[PW6B95-D3(BJ)//ωB97X-D3(BJ)] reactant complex of the gas-phase abstraction Hf(N(CH3)2)4 + H → Hf(CH3NCH2)(N(CH3)2)3 + H2, S = 1/2 (remark: not checked against measurements): enthalpy relative to the separated reactants at 298 K = -46.5 kJ mol⁻¹
[ωB97M-V//ωB97X-D3(BJ)] product complex (PC) of MoCl₅(g) + SiH(OSiH₃)₃(g) → MoHCl₄(g) + SiCl(OSiH₃)₃(g), doublet; second reactant: a molecular model of a hydride; surface modeled: silica (remark: not checked against measurements): enthalpy relative to the separated reactants at 298 K = -93.6 kJ mol⁻¹
[ωB97M-V//ωB97X-D3(BJ)] reactant complex of the gas-phase ligand exchange Ni(CH2CHCH2)Cp + Zn(C2H5)2 → Ni(C2H5)Cp + Zn(CH2CHCH2)(C2H5), total electron spin 0 (remark: not checked against measurements): enthalpy relative to the separated reactants at 298 K = -23.8 kJ mol⁻¹
[r²SCAN-D4//ωB97X-D3(BJ)] initial complex of MoCl₄ with AlH(CH₃)₂ on the gas-phase ligand-exchange pathway to MoHCl₃ + Al(CH₃)₂Cl, multiplicity = 3 (remark: not checked against measurements): enthalpy relative to the separated reactants at 298 K = -48.3 kJ mol⁻¹